DFT results

one tantalum atom adsorbed on the bare (0001) face of β-phase Si₃N₄ | r2SCAN+rVV10 (remark: the surface is metastable, as it has a lower form) | d_min(adatom–N) at the lowest-energy adsorption site 2.03 angstrom | vertical adatom height in the most favourable adsorption site, referenced to the clean surface's outermost atom 0.19 angstrom | Bader charge at the most stable site 1.90 e | adatom local spin magnetic moment, magnitude, by Hirshfeld analysis at the energetically most favorable site 0.94 μB
a single Ge adatom on bare cubic TaN(100), distorted | rev-vdW-DF2 (remark: a soft, vacancy-free slab, unlike the real crystal) | d_TS(ad–N), shortest, lowest-barrier hop 2.67 angstrom | vertical distance above the clean surface's outermost atom at the saddle of the minimum-barrier hop 1.75 angstrom | net Bader charge at the saddle point of the lowest-energy hopping path -0.13 e | adatom local spin magnetic moment, magnitude, by Hirshfeld analysis at the saddle of the minimum-barrier hop 0.00 μB